Computed values

r2SCAN run on ZnAu₂SiO₄ (I4̄, no. 82), in the Ag₂ZnSiO₄ lattice finished: N(E) within ~0.2 eV of EF = 0.412 states/eV per atom
LDA run on iron palladium (FePd) (I4₁/amd, no. 141), +1% equibiaxial strain in (001), other strain components zero finished: N(E) within ~0.2 eV of EF = 1.057 states/eV per atom, mean carrier speed at the Fermi energy = 2.836 10⁵ m/s, spin polarization near EF = -72.69 %, maximum local spin moment = 2.750 μB, strain energy per atom = 3.783 meV atom⁻¹, avg. in-plane stress (+ = tension) = 4.495 GPa [measured: unstrained FePd (CuAuI type, P4/mmm): ordered moment 2.85 μB (for Fe)]